Calculated properties

We ran PBE on Ti3Hf2C2N3 (#44) and found that its DOS near EF (about ±0.2 eV) is 0.348 states/eV per atom.
When the lithium lead aluminum arsenide LiPbAlAs2 (#47) is calculated with r²SCAN, the DOS near EF (about ±0.2 eV) is 0.456 states/eV per atom.
When the scandium tantalum gallium arsenide Sc2Ta2GaAs (#22) is calculated with LDA (remark: doubtful), the DOS near EF (about ±0.2 eV) is 0.416 states/eV per atom.
When B2 MgAg (Pm-3m) is calculated with BLYP, the DOS near EF (about ±0.2 eV) is 0.292 states/eV per atom and the mean Fermi velocity ⟨vF⟩ is 13.13 10⁵ m/s.
We ran r²SCAN on FeCoNi (I4mm) (-2% biaxial strain in the (100) plane) and found that its DOS near EF (about ±0.2 eV) is 0.726 states/eV per atom, its mean Fermi velocity ⟨vF⟩ is 3.688 10⁵ m/s, its spin polarization around the Fermi energy is -64.70 % and its maximum spin magnetic moment on a single atom is 2.861 μ_B.
We ran WC on Zn3SiSe (#156) and found that its DOS near EF (about ±0.2 eV) is 0.178 states/eV per atom.
We ran PBEsol+D3 on C15 CaAl2 (under 0.5 GPa) and found that its DOS near EF (about ±0.2 eV) is 0.447 states/eV per atom.
We ran PBE on CaY intermetallic (#221) (under uniaxial strain of -3% in the [110] direction, other dimensions fixed) and found that its DOS near EF (about ±0.2 eV) is 1.636 states/eV per atom, its mean Fermi velocity ⟨vF⟩ is 2.351 10⁵ m/s, its E_strained − E_unstrained is 5.673 meV/atom and its longitudinal stress in uniaxial tension (+) or compression (−) is -1.719 GPa.